Relaxed structures from a DFT study of the ligand transfer F* + TiCl4 → Cl* + TiFCl3, which hands Cl to a top Sn atom (originally bonded to 6 F; already with 1 Cl in place of as many F) on SnF4(001)

They can include metastable forms and reference structures, such as a clean host or a free molecule. Learned potentials proposed many of the starting structures, and made any amorphous part.

A slab (Cl5F119Sn30Ti), relaxed in r2SCAN+rVV10 with the first 40 atoms held:
155
Lattice="12.8433 0 0 0.0001 12.8432 0 0 0 30" pbc="T T F"
F 6.421 -0.001 6
F 2.568 1.284 6
F 11.558 2.568 6
F 7.705 3.852 6
F 3.853 5.136 6
F 0 6.421 6
F 8.99 7.705 6
F 5.137 8.99 6
F 1.284 10.274 6
F 10.274 11.558 6
Sn 6.421 -0.001 7.871
F 4.495 0.642 7.851
F 10.916 0.641 7.852
Sn 2.568 1.284 7.872
F 0.641 1.926 7.852
F 7.064 1.926 7.851
Sn 11.558 2.568 7.872
F 3.21 3.21 7.852
F 9.632 3.211 7.852
Sn 7.705 3.852 7.872
F 5.779 4.495 7.852
F 12.201 4.494 7.852
Sn 3.852 5.137 7.872
F 1.926 5.779 7.852
F 8.348 5.779 7.852
Sn -0.001 6.421 7.871
F 4.495 7.063 7.851
F 10.916 7.063 7.852
Sn 8.99 7.705 7.872
F 0.642 8.347 7.852
F 7.063 8.348 7.852
Sn 5.137 8.989 7.872
F 3.21 9.632 7.852
F 9.633 9.632 7.852
Sn 1.284 10.274 7.872
F 5.779 10.916 7.852
F 12.201 10.916 7.852
Sn 10.274 11.558 7.872
F 1.927 12.2 7.852
F 8.348 12.2 7.852
F -0.001 0.001 9.809
F 2.569 1.284 9.761
F 8.983 1.28 9.817
F 5.139 2.563 9.837
F 11.557 2.569 9.762
F 1.284 3.853 9.81
F 7.706 3.85 9.761
F 3.851 5.135 9.761
F 10.274 5.138 9.81
F 0.001 6.42 9.762
F 6.421 6.42 9.823
F 2.569 7.703 9.806
F 8.989 7.707 9.761
F 5.137 8.991 9.762
F 11.559 8.989 9.807
F 1.287 10.274 9.761
F 7.701 10.281 9.813
F 3.861 11.562 9.818
F 10.271 11.558 9.762
F 6.422 12.842 9.761
Sn 12.842 0 11.699
F 4.499 0.641 11.724
F 10.918 0.645 11.696
Sn 8.989 1.285 11.706
F 0.649 1.923 11.701
F 7.063 1.925 11.725
Sn 5.137 2.569 11.728
F 3.21 3.212 11.71
F 9.621 3.216 11.703
Sn 1.283 3.852 11.699
F 5.783 4.494 11.708
F 12.199 4.493 11.699
Sn 10.273 5.139 11.7
F 1.933 5.776 11.708
F 8.346 5.774 11.707
Sn 6.421 6.42 11.714
F 4.491 7.05 11.703
F 10.906 7.067 11.697
Sn 2.569 7.706 11.695
F 0.642 8.347 11.695
F 7.065 8.346 11.7
Sn 11.56 8.99 11.697
F 3.214 9.631 11.698
F 9.632 9.63 11.697
Sn 7.706 10.273 11.702
F 5.782 10.926 11.726
F 12.208 10.914 11.69
Sn 3.852 11.561 11.707
F 1.928 12.208 11.699
F 8.337 12.204 11.724
F 0.009 0.003 13.59
F 9.006 1.302 13.595
F 5.128 2.586 13.618
F 11.57 2.565 13.627
F 1.286 3.851 13.589
F 10.265 5.132 13.59
F 6.427 6.418 13.605
F 12.81 6.431 13.613
F 2.566 7.704 13.585
F 5.143 8.939 13.625
F 11.555 8.989 13.587
F 1.268 10.278 13.632
F 7.717 10.257 13.59
F 3.831 11.55 13.596
F 10.321 11.557 13.613
F 6.395 0.059 13.739
F 2.591 1.296 13.674
F 7.653 3.869 13.685
F 3.907 5.117 13.676
F 8.975 7.682 13.654
F 1.914 5.783 15.449
F 5.765 10.902 15.445
F 10.939 0.638 15.548
Sn 11.555 2.571 15.516
F 9.626 3.208 15.515
F 12.193 4.497 15.536
Sn 12.84 6.422 15.503
Sn 8.992 7.71 15.543
F 0.627 8.352 15.539
Sn 5.137 8.985 15.515
F 3.203 9.607 15.516
F 9.638 9.635 15.516
Sn 1.289 10.271 15.521
Sn 10.284 11.559 15.503
F 8.378 12.219 15.454
F 4.493 0.647 15.638
Sn 2.567 1.284 15.562
F 0.643 1.94 15.557
F 7.05 1.939 15.631
F 3.214 3.213 15.613
Sn 7.701 3.855 15.572
Sn 3.839 5.143 15.562
F 8.347 5.779 15.606
F 4.507 7.06 15.581
F 10.913 7.052 15.553
F 7.065 8.346 15.589
F 12.207 10.916 15.573
F 1.929 12.198 15.552
Sn 6.431 12.826 15.63
F 5.77 4.499 15.691
F 2.51 1.258 17.435
F 11.531 2.583 17.389
F 7.85 3.806 17.45
F 3.632 5.25 17.423
F 0.037 6.406 17.375
F 9.057 7.765 17.413
F 5.115 9.085 17.386
F 1.312 10.261 17.394
F 10.232 11.561 17.376
Cl 6.541 12.609 17.881
Cl 6.409 6.341 18.438
Cl 5.125 2.846 18.59
Ti 6.058 4.536 19.629
Cl 7.879 3.897 20.616
Cl 4.679 5.11 21.194

A slab (Cl5F119Sn30Ti), relaxed in r2SCAN+rVV10 with the first 40 atoms held:
155
Lattice="12.8433 0 0 0.0001 12.8432 0 0 0 30" pbc="T T F"
F 6.421 -0.001 6
F 2.568 1.284 6
F 11.558 2.568 6
F 7.705 3.852 6
F 3.853 5.136 6
F 0 6.421 6
F 8.99 7.705 6
F 5.137 8.99 6
F 1.284 10.274 6
F 10.274 11.558 6
Sn 6.421 -0.001 7.871
F 4.495 0.642 7.851
F 10.916 0.641 7.852
Sn 2.568 1.284 7.872
F 0.641 1.926 7.852
F 7.064 1.926 7.851
Sn 11.558 2.568 7.872
F 3.21 3.21 7.852
F 9.632 3.211 7.852
Sn 7.705 3.852 7.872
F 5.779 4.495 7.852
F 12.201 4.494 7.852
Sn 3.852 5.137 7.872
F 1.926 5.779 7.852
F 8.348 5.779 7.852
Sn -0.001 6.421 7.871
F 4.495 7.063 7.851
F 10.916 7.063 7.852
Sn 8.99 7.705 7.872
F 0.642 8.347 7.852
F 7.063 8.348 7.852
Sn 5.137 8.989 7.872
F 3.21 9.632 7.852
F 9.633 9.632 7.852
Sn 1.284 10.274 7.872
F 5.779 10.916 7.852
F 12.201 10.916 7.852
Sn 10.274 11.558 7.872
F 1.927 12.2 7.852
F 8.348 12.2 7.852
F 6.421 0.002 9.761
F 2.571 1.284 9.761
F 8.979 1.279 9.815
F 5.144 2.559 9.815
F 11.556 2.565 9.761
F 7.705 3.849 9.762
F 1.281 3.853 9.812
F 3.853 5.136 9.761
F 10.277 5.136 9.805
F -0.001 6.423 9.761
F 6.418 6.42 9.802
F 2.569 7.704 9.805
F 8.99 7.707 9.761
F 5.136 8.99 9.761
F 11.559 8.992 9.811
F 1.285 10.273 9.761
F 7.706 10.281 9.836
F 3.856 11.563 9.835
F 10.273 11.56 9.761
F 0.003 12.839 9.816
Sn 0.001 -0.001 11.706
F 4.504 0.637 11.733
F 10.916 0.632 11.698
Sn 8.991 1.282 11.704
F 0.643 1.925 11.703
F 7.056 1.903 11.735
Sn 5.135 2.567 11.704
F 3.204 3.198 11.692
F 9.635 3.209 11.693
Sn 1.283 3.852 11.703
F 5.775 4.496 11.693
F 12.2 4.492 11.698
Sn 10.274 5.136 11.694
F 1.928 5.778 11.696
F 8.354 5.797 11.686
Sn 6.423 6.421 11.691
F 4.498 7.072 11.705
F 10.915 7.064 11.701
Sn 2.567 7.705 11.694
F 7.056 8.349 11.698
F 0.643 8.351 11.702
Sn 11.557 8.99 11.701
F 3.216 9.628 11.702
F 9.633 9.633 11.707
Sn 7.704 10.274 11.726
F 5.783 10.929 11.719
F 12.203 10.915 11.711
Sn 3.854 11.557 11.726
F 1.928 12.206 11.711
F 8.335 12.203 11.731
F 12.839 -0.001 13.596
F 9.014 1.284 13.591
F 5.116 2.579 13.592
F 11.574 2.565 13.639
F 1.286 3.848 13.593
F 7.722 3.91 13.58
F 3.83 5.113 13.621
F 10.277 5.142 13.584
F 0.015 6.403 13.627
F 6.418 6.437 13.581
F 2.576 7.713 13.584
F 11.562 8.985 13.591
F 7.715 10.245 13.616
F 3.829 11.546 13.615
F 2.555 1.283 13.678
F 8.971 7.721 13.657
F 5.17 9.079 13.661
F 1.31 10.283 13.652
F 10.254 11.541 13.663
F 6.385 12.72 13.796
F 7.078 1.944 15.352
F 4.497 7.075 15.436
Sn 11.551 2.566 15.529
F 9.636 3.234 15.519
Sn 7.703 3.854 15.47
F 5.778 4.499 15.511
Sn 3.857 5.145 15.51
F 8.325 5.78 15.539
Sn 0.003 6.416 15.517
F 10.924 7.056 15.511
Sn 8.996 7.697 15.545
F 0.657 8.336 15.516
Sn 5.142 8.994 15.546
Sn 1.281 10.27 15.54
F 12.2 10.915 15.527
F 4.47 0.618 15.581
F 10.901 0.642 15.551
Sn 2.561 1.286 15.567
F 0.633 1.922 15.582
F 3.211 3.218 15.594
F 12.209 4.488 15.555
F 1.93 5.774 15.557
F 7.064 8.355 15.61
F 3.221 9.637 15.605
F 9.647 9.616 15.61
Sn 10.274 11.551 15.553
F 1.912 12.198 15.611
F 8.343 12.156 15.603
Sn 6.426 0.026 15.681
F 5.767 10.906 15.793
F 7.677 3.785 17.343
F 2.561 1.302 17.44
F 11.522 2.571 17.401
F 3.906 5.226 17.381
F 12.837 6.435 17.389
F 9.055 7.597 17.412
F 5.051 8.727 17.422
F 1.199 10.218 17.409
F 10.32 11.571 17.425
Cl 6.542 0.438 17.903
Cl 7.463 9.968 18.622
Cl 3.902 11.108 18.755
Ti 5.497 9.856 19.613
Cl 4.885 7.859 20.224
Cl 5.889 10.862 21.495

A slab (Cl5F119Sn30Ti), relaxed in r2SCAN+rVV10 with the first 40 atoms held:
155
Lattice="12.8433 0 0 0.0001 12.8432 0 0 0 30" pbc="T T F"
F 6.421 -0.001 6
F 2.568 1.284 6
F 11.558 2.568 6
F 7.705 3.852 6
F 3.853 5.136 6
F 0 6.421 6
F 8.99 7.705 6
F 5.137 8.99 6
F 1.284 10.274 6
F 10.274 11.558 6
Sn 6.421 -0.001 7.871
F 4.495 0.642 7.851
F 10.916 0.641 7.852
Sn 2.568 1.284 7.872
F 0.641 1.926 7.852
F 7.064 1.926 7.851
Sn 11.558 2.568 7.872
F 3.21 3.21 7.852
F 9.632 3.211 7.852
Sn 7.705 3.852 7.872
F 5.779 4.495 7.852
F 12.201 4.494 7.852
Sn 3.852 5.137 7.872
F 1.926 5.779 7.852
F 8.348 5.779 7.852
Sn -0.001 6.421 7.871
F 4.495 7.063 7.851
F 10.916 7.063 7.852
Sn 8.99 7.705 7.872
F 0.642 8.347 7.852
F 7.063 8.348 7.852
Sn 5.137 8.989 7.872
F 3.21 9.632 7.852
F 9.633 9.632 7.852
Sn 1.284 10.274 7.872
F 5.779 10.916 7.852
F 12.201 10.916 7.852
Sn 10.274 11.558 7.872
F 1.927 12.2 7.852
F 8.348 12.2 7.852
F 6.42 -0.001 9.761
F 2.57 1.282 9.762
F 8.984 1.281 9.814
F 5.14 2.561 9.809
F 11.556 2.567 9.761
F 1.283 3.853 9.807
F 7.705 3.851 9.762
F 3.853 5.137 9.761
F 10.273 5.139 9.806
F 6.423 6.424 9.808
F 12.842 6.421 9.761
F 2.567 7.706 9.813
F 8.99 7.706 9.761
F 5.136 8.991 9.761
F 11.56 8.99 9.826
F 1.286 10.274 9.761
F 7.703 10.278 9.839
F 3.858 11.559 9.819
F 10.273 11.559 9.761
F 0 12.839 9.809
Sn 0 -0.001 11.699
F 4.504 0.638 11.721
F 10.913 0.627 11.701
Sn 8.99 1.283 11.704
F 0.634 1.928 11.69
F 7.057 1.906 11.715
Sn 5.137 2.568 11.698
F 3.209 3.21 11.69
F 9.635 3.21 11.694
Sn 1.284 3.852 11.696
F 5.778 4.496 11.689
F 12.203 4.503 11.696
Sn 10.275 5.137 11.695
F 1.923 5.779 11.7
F 8.354 5.796 11.703
Sn 6.421 6.422 11.698
F 4.497 7.07 11.702
F 10.914 7.065 11.709
Sn 2.567 7.704 11.702
F 0.642 8.348 11.707
F 7.066 8.346 11.709
Sn 11.559 8.99 11.717
F 3.213 9.629 11.707
F 9.634 9.633 11.71
Sn 7.707 10.274 11.73
F 5.782 10.921 11.725
F 12.196 10.917 11.709
Sn 3.854 11.557 11.708
F 1.924 12.194 11.702
F 8.347 12.2 11.724
F 2.528 1.302 13.612
F 9.012 1.283 13.592
F 5.127 2.581 13.586
F 11.574 2.573 13.62
F 1.282 3.859 13.586
F 7.706 3.858 13.587
F 3.85 5.139 13.625
F 10.281 5.142 13.585
F 6.421 6.424 13.587
F 2.573 7.706 13.592
F 11.56 8.988 13.608
F 7.716 10.258 13.619
F 3.832 11.546 13.597
F 12.833 12.84 13.589
F 0.004 6.441 13.654
F 9.006 7.762 13.679
F 5.174 9.001 13.668
F 1.251 10.256 13.656
F 10.255 11.503 13.688
F 6.446 12.788 13.747
F 4.466 0.633 15.461
F 10.919 0.639 15.508
Sn 2.557 1.286 15.502
F 7.09 1.937 15.47
Sn 11.553 2.568 15.51
F 3.201 3.213 15.539
F 9.635 3.223 15.515
Sn 7.708 3.856 15.479
F 5.779 4.486 15.525
F 12.199 4.492 15.538
Sn 3.857 5.134 15.514
F 1.936 5.785 15.543
F 8.341 5.775 15.464
Sn 0.007 6.417 15.543
F 4.51 7.055 15.539
F 3.214 9.63 15.526
Sn 1.288 10.274 15.545
F 1.897 12.211 15.524
Sn 6.41 0.014 15.638
F 0.637 1.936 15.565
F 10.929 7.069 15.571
Sn 8.996 7.694 15.566
F 0.65 8.345 15.612
F 7.074 8.347 15.623
Sn 5.141 8.986 15.557
F 5.783 10.908 15.642
F 12.196 10.907 15.608
Sn 10.273 11.558 15.575
F 8.348 12.184 15.633
F 9.634 9.625 15.695
F 2.597 1.268 17.376
F 11.525 2.555 17.382
F 7.711 3.855 17.353
F 3.866 5.128 17.387
F 0.03 6.351 17.414
F 8.974 7.463 17.428
F 5.066 8.95 17.428
F 1.373 10.316 17.414
F 10.324 11.717 17.451
Cl 6.302 0.228 17.89
Cl 11.493 9.037 18.442
Cl 7.909 10.087 18.557
Ti 9.791 9.743 19.629
Cl 10.34 11.544 20.701
Cl 9.388 8.215 21.107

A slab (Cl2F118Sn30), relaxed in r2SCAN+rVV10 with the first 40 atoms held:
150
Lattice="12.8433 0 0 0.0001 12.8432 0 0 0 30" pbc="T T F"
F 6.421 -0.001 6
F 2.568 1.284 6
F 11.558 2.568 6
F 7.705 3.852 6
F 3.853 5.136 6
F 0 6.421 6
F 8.99 7.705 6
F 5.137 8.99 6
F 1.284 10.274 6
F 10.274 11.558 6
Sn 6.421 -0.001 7.871
F 4.495 0.642 7.851
F 10.916 0.641 7.852
Sn 2.568 1.284 7.872
F 0.641 1.926 7.852
F 7.064 1.926 7.851
Sn 11.558 2.568 7.872
F 3.21 3.21 7.852
F 9.632 3.211 7.852
Sn 7.705 3.852 7.872
F 5.779 4.495 7.852
F 12.201 4.494 7.852
Sn 3.852 5.137 7.872
F 1.926 5.779 7.852
F 8.348 5.779 7.852
Sn -0.001 6.421 7.871
F 4.495 7.063 7.851
F 10.916 7.063 7.852
Sn 8.99 7.705 7.872
F 0.642 8.347 7.852
F 7.063 8.348 7.852
Sn 5.137 8.989 7.872
F 3.21 9.632 7.852
F 9.633 9.632 7.852
Sn 1.284 10.274 7.872
F 5.779 10.916 7.852
F 12.201 10.916 7.852
Sn 10.274 11.558 7.872
F 1.927 12.2 7.852
F 8.348 12.2 7.852
F 2.541 7.695 9.75
F 0.011 -0.001 9.844
F 6.426 0.008 9.759
F 2.572 1.285 9.763
F 5.137 2.534 9.841
F 11.557 2.557 9.762
F 7.706 3.837 9.762
F 1.275 3.853 9.828
F 3.847 5.116 9.759
F 10.277 5.141 9.821
F 6.437 6.391 9.761
F 12.836 6.425 9.761
F 9.004 7.712 9.76
F 5.136 8.998 9.763
F 11.545 9.007 9.829
F 1.267 10.284 9.761
F 7.748 10.312 9.836
F 3.854 11.598 9.812
F 10.282 11.565 9.761
F 8.987 1.25 9.867
F 4.471 6.997 11.576
Sn 2.568 7.701 11.639
F 7.111 8.327 11.59
F 3.142 9.648 11.597
Sn 0.013 0.001 11.733
F 0.655 1.927 11.725
Sn 5.135 2.566 11.729
F 3.212 3.215 11.707
F 9.642 3.214 11.693
Sn 1.283 3.855 11.719
F 5.794 4.492 11.696
F 12.203 4.502 11.721
Sn 10.273 5.138 11.711
F 1.914 5.789 11.702
F 8.346 5.792 11.708
Sn 6.42 6.419 11.651
F 10.89 7.076 11.708
F 0.645 8.335 11.697
Sn 11.562 8.991 11.718
Sn 7.71 10.268 11.727
F 12.182 10.927 11.746
F 5.81 10.991 11.658
Sn 3.862 11.546 11.702
F 1.96 12.219 11.747
F 4.532 0.612 11.81
F 10.911 0.597 11.773
Sn 8.995 1.283 11.756
F 7.046 1.882 11.766
F 9.647 9.695 11.78
F 8.327 12.198 11.826
F 5.085 8.931 13.198
F 6.361 6.522 13.54
F 2.654 7.739 13.532
F 8.996 1.401 13.631
F 5.123 2.624 13.611
F 1.334 3.88 13.605
F 10.271 5.164 13.597
F 11.573 8.977 13.599
F 7.506 10.117 13.606
F 3.948 11.346 13.596
F 0.053 12.837 13.613
F 2.668 1.269 13.719
F 11.62 2.57 13.686
F 7.713 3.947 13.661
F 3.88 5.232 13.69
F 12.824 6.446 13.682
F 8.936 7.818 13.694
F 1.28 10.285 13.654
F 9.844 11.622 14.063
F 6.691 12.539 14.297
Sn 4.998 9.07 15.066
F 8.318 5.891 15.546
F 6.835 8.39 15.526
F 3.081 9.433 15.519
Sn 1.152 10.332 15.541
F 12.119 10.992 15.548
F 4.606 0.583 15.643
F 11.22 0.58 15.62
Sn 2.711 1.269 15.611
F 0.774 1.987 15.61
F 6.849 2.138 15.578
Sn 11.634 2.536 15.58
F 3.308 3.248 15.64
F 9.687 3.249 15.561
Sn 7.76 3.932 15.552
F 12.255 4.489 15.575
F 5.827 4.685 15.608
Sn 3.865 5.197 15.576
F 1.935 5.861 15.568
Sn 12.793 6.44 15.572
F 4.49 7.234 15.643
Sn 8.946 7.83 15.58
F 0.526 8.388 15.575
F 1.996 12.187 15.576
F 10.818 6.973 15.654
F 9.997 9.53 15.716
Sn 10.103 11.683 15.94
F 5.257 10.69 16.024
Sn 6.696 0.151 16.134
F 8.757 0.49 16.105
Cl 7.862 10.893 16.885
F 7.801 3.948 17.427
F 3.864 5.304 17.444
F 0.003 6.441 17.444
F 8.694 7.819 17.436
F 1.303 10.28 17.408
F 2.649 1.28 17.484
F 11.588 2.613 17.451
F 10.701 11.683 17.72
Cl 6.123 0.682 18.27
